First-principles data

formula & symmetry & case & theory & theoretical energy band gap [eV] & experiment \\
\hline
Mg2YVO6 & Cc & fixed Mg2InVO6 cell & PBEsol0 & 4.34 & unstrained Mg2YVO6 (double perovskite): optical gap = 2.9 eV \\